First-principles data

a T-phase (P42/nmc) HfO₂ (101) film with 5 layers of metal ions and vacuum on both sides (indexed on a 3.6 × 3.6 × 5.2 Å cell, at +1.5% biaxial strain, bare) was studied in one-shot HSE06 on r²SCAN+rVV10 orbitals and geometries (remark: not checked against measurements; it may have no barrier to the lower form; only metastable), where its surface formation energy (mean of both faces, relative to the equally strained crystal) equals 1.2 J m⁻² and its energy difference ΔE relative to the undeformed monoclinic (P21/c) bulk crystal equals 519.8 meV per cation. an isolated system of one neutral xenon atom and one neutral lanthanum atom (lowest electronic state found, relative to the separate atoms) was studied in scalar-relativistic CCSD(T) (remark: not checked against measurements), where its interatomic potential at 3 Å equals 0.430 eV, its interatomic potential at 3.25 Å equals 0.182 eV, its interatomic potential at 3.5 Å equals 0.090 eV and its interatomic potential at 3.75 Å equals 0.052 eV.